Crystal	Symmetry	Functional	Real part of the refractive index for E ∥ a at 589 nm	b-axis refractive index at 589 nm	c-axis refractive index at 589 nm
Sr2CrO4	Pnma	r2SCAN+U shifted to the HSE06 gap	2.01	1.95	1.90